## Fe2TiAl in Fm-3m, No. 225, (100) slab
RPBE results
remark: on the Fe side of (100), nearest to Fe
RPBE energy barrier for dissociative chemisorption of N2(g): 0.03 eV

## U4Ru7Ge6 in Im-3m, (111) surface
RPBE results
remark: on the Ru side of (111), next to Ru and U
RPBE energy barrier for dissociative chemisorption of N2(g): 0.96 eV
DFT-RPBE transition state energy for dissociative chemisorption of N2: 0.96 eV
final-state energy EFS for N2 dissociation (adjacent fragments, RPBE): -1.46 eV

## VNi12CuZn2 in I4/mmm, No. 139, (111) slab
RPBE results
remark: on (111), next to Ni and V
RPBE energy barrier for dissociative chemisorption of N2(g): 0.98 eV
activation barrier Ea for N2(ads) dissociation calculated with the RPBE functional: 1.21 eV
DFT-RPBE transition state energy for dissociative chemisorption of N2: 0.98 eV
final-state energy EFS for N2 dissociation (adjacent fragments, RPBE): -0.87 eV

## Ru2ZrAl in Fm-3m, (110) surface
RPBE results
remark: on (110), next to Ru and Zr
RPBE energy barrier for dissociative chemisorption of N2(g): 1.06 eV
activation barrier Ea for N2(ads) dissociation calculated with the RPBE functional: 1.86 eV
DFT-RPBE transition state energy for dissociative chemisorption of N2: 1.06 eV

## LaNi4Si in Cmmm, (110) surface
RPBE results
remark: on the LaNi side of (110), nearest to Ni
RPBE energy barrier for dissociative chemisorption of N2(g): 0.48 eV
activation barrier Ea for N2(ads) dissociation calculated with the RPBE functional: 1.51 eV
DFT-RPBE transition state energy for dissociative chemisorption of N2: 0.48 eV
final-state energy EFS for N2 dissociation (adjacent fragments, RPBE): -0.78 eV

## Sc2Co3Ga in R-3m, (0001) surface
RPBE results
remark: on (0001)
RPBE energy barrier for dissociative chemisorption of N2(g): 0.00 eV

## Sc2Ni2In in Cmmm, (010) surface
RPBE results
remark: on the Sc side of (010), next to Ni and Sc
RPBE energy barrier for dissociative chemisorption of N2(g): 0.05 eV
activation barrier Ea for N2(ads) dissociation calculated with the RPBE functional: 1.12 eV
DFT-RPBE transition state energy for dissociative chemisorption of N2: 0.05 eV
final-state energy EFS for N2 dissociation (adjacent fragments, RPBE): -1.58 eV

## Lu6Y6Ni2CuGa3Ge6 in Pm, No. 6, (101) slab
RPBE results
remark: on the second side of (101), with the saddle 1.11 eV below the gas
RPBE energy barrier for dissociative chemisorption of N2(g): 0.00 eV

## Ta2TcB2 in P4/mbm, (201) surface
RPBE results
remark: on (201), next to B, Ta and Tc
RPBE energy barrier for dissociative chemisorption of N2(g): 0.72 eV
final-state energy EFS for N2 dissociation (adjacent fragments, RPBE): -1.73 eV

## Sc4Pt3Sn in P4/mmm, (100) surface
RPBE results
remark: on the ScPt side of (100), next to Pt and Sc
RPBE energy barrier for dissociative chemisorption of N2(g): 0.66 eV

## Mn2Os3Si in Immm, No. 71, (010) slab
RPBE results
remark: on (010), next to Mn, Os and Si
RPBE energy barrier for dissociative chemisorption of N2(g): 1.21 eV
activation barrier Ea for N2(ads) dissociation calculated with the RPBE functional: 1.62 eV
DFT-RPBE transition state energy for dissociative chemisorption of N2: 1.21 eV
final-state energy EFS for N2 dissociation (adjacent fragments, RPBE): -0.89 eV